At the r²SCANh level, GeSiS4 (space group I-4) (remark: without LO-TO splitting) shows a highest zone-center phonon of 534 cm⁻¹.